{"compound": "Ni5GaP", "space_group": "#123", "system": "ε_biax = +0.8% in the (100) plane", "method": "HSE06 hybrid DFT", "near-Fermi-level density of states (DOS, window half-width ≈ 0.2 eV) [states/eV per atom]": 0.100, "strain-induced change in total energy [meV/atom]": 1.374, "average in-plane stress (σxx + σyy)/2 (tensile > 0) [GPa]": 2.316}
{"compound": "Pu2SOF2", "space_group": "P-4m2", "method": "r2SCAN meta-GGA", "total magnetic moment per atom [Bohr magnetons per atom]": 1.67}
{"compound": "PbAs", "space_group": "C2/m", "system": "-1.5% uniaxial strain along [001]", "method": "r²SCAN+rVV10", "average volume per atom [A^3/atom]": 29.8}
{"compound": "La2Pt8NiPd", "space_group": "#191", "system": "ε_biax = -1% in the (10-10) plane", "method": "HSE06 hybrid DFT", "near-Fermi-level density of states (DOS, window half-width ≈ 0.4 eV) [states/eV per atom]": 0.535}